Calculated properties

crystal & symmetry & case & functional & result \\
\hline
HfTi2VSi8 & P1 & neutral V-on-Si antisite (next to 2 Hf, 2 Si, 2 Ti and 2 V), 36-atom cell & GAM & DOS near E$_F$ (about ±0.4 eV) 0.445 states/eV per atom \\
scandium iridium silicide ScIr$_6$Si$_4$ & P$\bar{6}$m2, No. 187 & - & DFT-r2SCAN & unit-cell edge length a 6.989 angstrom; cell length c 3.759 angstrom \\
Ti$_{12}$ZnGa$_3$ intermetallic & P4/mmm, No. 123 & - & HSE12s & DOS near E$_F$ (about ±0.4 eV) 0.821 states/eV per atom \\
europium vanadium oxide EuVO$_4$ & I4$_1$/a, No. 88 & (001) slab, 5.7 Å film & PET-OMat-S (machine-learned potential) & specific surface energy 0.45 J m-2 \\